DFT results

Q: What does RPBE ΔSCF on r²SCAN+rVV10 geometries give for a surface Ti atom (bonded to 5 N, and to 2 N of the adsorbate; 0.2 Å above the adsorbate-free surface's top heavy atom) beside intact adsorbed N2O on pristine TiN (100) facet (0.86 nm⁻² coverage) (remark: its lab check passed, but had no case like this; at best metastable, as a reacted form is lower)?
A: The Ti 2p3/2 core-level shift with respect to the substrate line is 0.26 eV.